[DFT-PBE] MoTe2 (molybdenum(IV) telluride), two-dimensional (2D) nanosheet: ionization energy = 4.8 eV
[DFT-PBEsol] W2S3Se, sheet, +0.5% uniaxial strain along a shortest lattice vector (remark: doubtful): ionization energy = 5.4 eV
[DFT-PBEsol] SnZnTe2 (tin zinc telluride), two-dimensional (2D) nanosheet (remark: doubtful): ionization energy = 4.3 eV
[HSE06@PBE] HfSSe, two-dimensional (2D) nanosheet, ε_biax = -0.5% in plane: ionization energy = 6.1 eV
[RPBE] ordered MoS0.5Se1.5, two-dimensional (2D) nanosheet (remark: doubtful): ionization energy = 5.1 eV
[DFT-PBEsol] ScInSTe2, two-dimensional (2D) nanosheet, ε_biax = -1% in plane (remark: doubtful): ionization energy = 4.8 eV
[HSE06@PBE] MoO3 (molybdic oxide), two-dimensional (2D) nanosheet, ε_biax = -2% in plane: ionization energy = 9.5 eV
[DFT-r2SCAN] SnSc2Te4, sheet: ionization energy = 5.1 eV
[HSE06@PBE] Ga3TeS2, sheet, +0.75% uniaxial strain in its plane, at right angles to a shortest lattice vector: ionization energy = 6.1 eV
[LAK] Zr2SnPtS8 (zirconium tin platinum sulfide), two-dimensional (2D) nanosheet: ionization energy = 6.7 eV
[DFT-PBEsol] FePTe3, sheet, +4% uniaxial strain in its plane, at right angles to a shortest lattice vector, other dimensions held: ionization energy = 4.8 eV
[DFT (LDA)] GeBiInTe4, two-dimensional (2D) nanosheet, ε_biax = -0.5% in plane (remark: doubtful: the k-points may have missed a band edge, or a crossing of bands): ionization energy = 5.1 eV
[HSEsol] ordered W0.5Mo0.5Se2, two-dimensional (2D) nanosheet: ionization energy = 5.7 eV
[DFT-PBEsol] InGaS2, sheet, +1% uniaxial strain along a shortest lattice vector: ionization energy = 6.4 eV
[DFT-PBE] SnGeBi4Se4Te4, sheet (remark: doubtful): ionization energy = 4.9 eV
[PBE+D3(BJ)] GaSe (gallium monoselenide), two-dimensional (2D) nanosheet, same cell size and shape as GaTe: ionization energy = 5.7 eV
[DFT-PBEsol] TiSn2Se6, sheet, +3% uniaxial strain along a shortest lattice vector, other dimensions held: ionization energy = 5.8 eV
[DFT-PBEsol] Bi5SbTe9, two-dimensional (2D) nanosheet: ionization energy = 5.3 eV
[DFT-PBE] Ge2MoCrTe6, two-dimensional (2D) nanosheet, ε_biax = +1% in plane: ionization energy = 5.1 eV
[DFT-HSE06] VS2, sheet: ionization energy = 6.7 eV
[DFT-PBE] GeBi2SeTe3, two-dimensional (2D) nanosheet (remark: doubtful): ionization energy = 5.2 eV
[DFT (LDA)] BiSbSe3, two-dimensional (2D) nanosheet, ε_biax = +2.4% in plane (remark: doubtful): ionization energy = 6.1 eV
[DFT-HSE06] PtSe2 (platinum(IV) selenide), two-dimensional (2D) nanosheet: ionization energy = 6.2 eV
[DFT-r2SCAN] ordered Mo0.25W0.75Se1.5Te0.5, two-dimensional (2D) nanosheet (remark: doubtful): ionization energy = 4.9 eV
[DFT-PBE] MoS2 (molybdenum(IV) sulfide), two-dimensional (2D) nanosheet, +2% uniaxial strain along the shortest lattice vector: ionization energy = 5.9 eV
[DFT-PBEsol] YLuCl6, sheet, +3% biaxial strain in its plane: ionization energy = 8.3 eV
[DFT-r2SCAN] HfSnS4 (hafnium tin sulfide), two-dimensional (2D) nanosheet: ionization energy = 7.0 eV
[HSE06@PBE] InSe, sheet, -0.75% biaxial strain in its plane: ionization energy = 6.4 eV
[r²SCAN+rVV10] TiVHfS6 (titanium vanadium hafnium sulfide), two-dimensional (2D) nanosheet: ionization energy = 6.2 eV
[DFT-r2SCAN] As6SSe4Te4, two-dimensional (2D) nanosheet (remark: doubtful): ionization energy = 5.4 eV
[DFT-r2SCAN] Bi3SbTe6, two-dimensional (2D) nanosheet, +2% uniaxial strain along the shortest lattice vector: ionization energy = 5.5 eV
[DFT-PBE] BiSBr (bismuth thiobromide), two-dimensional (2D) nanosheet, ε_biax = -0.75% in plane (remark: doubtful: the k-points may have missed a band edge, or a crossing of bands): ionization energy = 6.7 eV